DFT results

[HSE06] wurtzite AlN (P63mc), Ru on Al's site, charge -2, spin 3/2, about C3v symmetry, nucleus: Al with 4 N at 1.82 to 1.93 Å, 2.91 Å from the atom with the most spin, mean of 3 alike (remark: the isotropic part lacks core polarization): principal ²⁷Al hyperfine coupling of smallest magnitude = 2.06 MHz, intermediate-magnitude principal value of the ²⁷Al hyperfine tensor = 2.53 MHz, aluminum-27 A-tensor principal value with the largest magnitude = 4.27 MHz
[HSE06] α-alumina, Hf–vacancy defect pair (Hf_Al–V_O), charge -1, spin 1, about C1 symmetry, nucleus: Al with 5 O at 1.83 to 2.07 Å, 2.65 Å from the atom with the most spin, mean of 2 alike (remark: the ground state is unsure; the isotropic part lacks core polarization): principal ²⁷Al hyperfine coupling of smallest magnitude = 141 MHz, intermediate-magnitude principal value of the ²⁷Al hyperfine tensor = 144 MHz, aluminum-27 A-tensor principal value with the largest magnitude = 168 MHz